First-principles data

We ran DFT-PBEsol on SrPtAu₄ (space group P6̄m2) and found that its heat of formation is -0.45 eV per atom.